First-principles data

low-density a-InGaZnO₄ model with ρ = 5.53 g·cm⁻³, O atom (bonded to 2 In and 1 Zn at 1.96 to 2.04 Å), sample 1, generated by quenching, no defect introduced
functional: LAK on r²SCAN geometries
remark: such values missed their lab check; a learned potential made the glass
oxygen-17 quadrupolar coupling C_Q: 4.24 MHz

amorphous In-Ga-Zn oxide (In:Ga:Zn = 3:1:2), O atom (bonded to 1 In, 1 Ga and 1 Zn; 2.75 Å from the defect) at an O vacancy holding two H (charge 0; as two H on metals; the missing O was bonded to 2 In and 1 Ga; nearest metals Ga at 1.8 Å, In at 2.1 Å, In at 2.4 Å, Ga at 3.4 Å and Zn at 3.5 Å)
functional: HSE06 on r²SCAN geometries
remark: such values missed their lab check; a learned potential made the glass
oxygen-17 quadrupolar coupling C_Q: 5.05 MHz

amorphous GaZnO_x (Ga/Zn = 1/5), O atom (bonded to 1 Ga and 3 Zn; 3.08 Å from the defect) at an O vacancy holding one H (charge +1; as H on metal; the missing O was bonded to 4 Zn; nearest metals Zn at 1.7 Å, Zn at 2.1 Å, Zn at 2.8 Å, Zn at 3.2 Å and Zn at 3.6 Å)
functional: r²SCAN
remark: such values missed their lab check; a learned potential made the glass; includes a lasting rearrangement of the glass
oxygen-17 quadrupolar coupling C_Q: 3.27 MHz
electric-field-gradient (EFG) asymmetry η: 0.13

In₂O₃ with an amorphous structure, O atom (bonded to 3 In at 2.08 to 2.29 Å), sample 2, generated by quenching, no defect introduced
functional: r²SCAN with semicore states
remark: such values missed their lab check; a learned potential made the glass; the sign means little, as η is near 1
oxygen-17 quadrupolar coupling C_Q: 4.45 MHz

amorphous In-Ga oxide (In:Ga = 1:1), O atom (bonded to 2 In and 2 Ga; 2.91 Å from the defect) at interstitial H (charge -1; as a hydroxyl; nearest metals Ga at 2.4 Å, Ga at 2.4 Å, Ga at 2.6 Å, In at 2.9 Å and In at 3.1 Å)
functional: LAK on r²SCAN geometries
remark: such values missed their lab check; a learned potential made the glass; it may ionize in a larger cell; metals trap two of the electrons, and in HSE06 such forms are almost never as stable as charge +1; includes a lasting rearrangement of the glass
oxygen-17 quadrupolar coupling C_Q: 2.71 MHz

amorphous indium gallium zinc oxide with an atomic ratio of In:Ga:Zn = 5:1:3, O atom (bonded to 2 In and 2 Zn; 3.59 Å from the defect) at an O vacancy holding one H (charge +1; as H on metal; the missing O was bonded to 3 In and 1 Zn; nearest metals In at 2.0 Å, In at 2.4 Å, In at 2.5 Å, Zn at 2.9 Å and In at 3.4 Å)
functional: LAK on r²SCAN geometries
remark: such values missed their lab check; a learned potential made the glass; the structure isn't a minimum in HSE06
oxygen-17 quadrupolar coupling C_Q: 2.33 MHz

amorphous indium gallium zinc oxide with an atomic ratio of In:Ga:Zn = 4:1:1, O atom (bonded to 1 In, 1 Ga and 1 Zn; to 2 In, 1 Ga and 1 Zn without the defect; 3.52 Å from the defect) at interstitial H (charge -1; as a hydroxyl; nearest metals Ga at 2.5 Å, In at 2.6 Å, In at 2.7 Å, Ga at 2.8 Å and In at 3.1 Å)
functional: HSE06 on r²SCAN geometries
remark: such values missed their lab check; a learned potential made the glass; metals trap two of the electrons, and in HSE06 such forms are almost never as stable as charge +1; includes a lasting rearrangement of the glass
oxygen-17 quadrupolar coupling C_Q: 5.15 MHz

amorphous indium gallium zinc oxide with an atomic ratio of In:Ga:Zn = 1:3:2, O atom (bonded to 2 Ga and 2 Zn at 1.91 to 2.01 Å), sample 3, generated by quenching, no defect introduced
functional: HSE06 on r²SCAN geometries
remark: such values missed their lab check; a learned potential made the glass
oxygen-17 quadrupolar coupling C_Q: -2.48 MHz

amorphous GaZnO_x (Ga/Zn = 1/2), O atom (bonded to 2 Ga and 1 Zn at 1.83 to 1.97 Å), sample 2, generated by quenching, no defect introduced
functional: r²SCAN
remark: such values missed their lab check; a learned potential made the glass
oxygen-17 quadrupolar coupling C_Q: 3.94 MHz
electric-field-gradient (EFG) asymmetry η: 0.66

amorphous InGaO_x (In/Ga = 3/1), O atom (bonded to 4 In; 3.68 Å from the defect) at an O vacancy (charge 0; the missing O was bonded to 3 In; nearest metals In at 1.8 Å, In at 2.2 Å, In at 2.3 Å, In at 2.8 Å and Ga at 3.8 Å)
functional: r²SCAN
remark: such values missed their lab check; a learned potential made the glass
oxygen-17 quadrupolar coupling C_Q: 3.08 MHz
electric-field-gradient (EFG) asymmetry η: 0.62

amorphous indium gallium zinc oxide with an atomic ratio of In:Ga:Zn = 1:1:4, O atom (bonded to 1 In and 3 Zn at 1.91 to 2.13 Å), sample 4, generated by quenching, no defect introduced
functional: LAK on r²SCAN geometries
remark: such values missed their lab check; a learned potential made the glass
oxygen-17 quadrupolar coupling C_Q: 2.85 MHz

amorphous indium gallium zinc oxide with an atomic ratio of In:Ga:Zn = 1:3:6, O atom (bonded to 1 Ga and 2 Zn; 3.02 Å from the defect) at an O vacancy holding one H (charge +1; as H on metal; the missing O was bonded to 2 Ga and 2 Zn; nearest metals Ga at 1.9 Å, Zn at 2.1 Å, Zn at 2.5 Å, Ga at 3.0 Å and Zn at 3.1 Å)
functional: HSE06 on r²SCAN geometries
remark: such values missed their lab check; a learned potential made the glass
oxygen-17 quadrupolar coupling C_Q: 5.74 MHz

amorphous Ga2O3, O atom (bonded to 3 Ga; 2.89 Å from the defect) at an O vacancy holding two H (charge +2; as one H on metal and a hydroxyl; the missing O was bonded to 3 Ga; nearest metals Ga at 1.8 Å, Ga at 1.9 Å, Ga at 2.2 Å, Ga at 2.8 Å and Ga at 2.9 Å)
functional: r²SCAN
remark: such values missed their lab check; a learned potential made the glass
oxygen-17 quadrupolar coupling C_Q: 5.43 MHz
electric-field-gradient (EFG) asymmetry η: 0.63

amorphous Ga-Zn oxide (Ga:Zn = 1:1), O atom (bonded to 2 Ga and 1 Zn at 1.79 to 2.37 Å), defect-free, quenched sample 1
functional: HSE06 on r²SCAN geometries
remark: such values missed their lab check; a learned potential made the glass
oxygen-17 quadrupolar coupling C_Q: 4.25 MHz

amorphous In-Ga-Zn oxide (In:Ga:Zn = 2:1:2), O atom (bonded to 2 In and 2 Zn; 2.88 Å from the defect) at an O vacancy holding one H (charge +1; as H on metal; the missing O was bonded to 3 In and 1 Ga; nearest metals Ga at 1.8 Å, In at 2.4 Å, In at 2.5 Å, In at 2.5 Å and Ga at 3.6 Å)
functional: HSE06 on r²SCAN geometries
remark: such values missed their lab check; a learned potential made the glass
oxygen-17 quadrupolar coupling C_Q: -2.00 MHz

amorphous indium gallium zinc oxide with an atomic ratio of In:Ga:Zn = 1:2:1, O atom (bonded to 1 In, 1 Ga and 2 Zn; 3.80 Å from the defect) at interstitial H (charge -1; as a hydroxyl; nearest metals Zn at 2.5 Å, Zn at 2.5 Å, Zn at 2.5 Å, Ga at 3.2 Å and Ga at 3.2 Å)
functional: HSE06 on r²SCAN geometries
remark: such values missed their lab check; a learned potential made the glass; metals trap two of the electrons, and in HSE06 such forms are almost never as stable as charge +1; includes a lasting rearrangement of the glass
oxygen-17 quadrupolar coupling C_Q: -2.95 MHz

amorphous In-Ga-Zn oxide (In:Ga:Zn = 3:2:1), O atom (bonded to 1 In and 2 Ga at 1.89 to 2.12 Å), defect-free, quenched sample 2
functional: r²SCAN with semicore states
remark: such values missed their lab check; a learned potential made the glass
oxygen-17 quadrupolar coupling C_Q: 3.51 MHz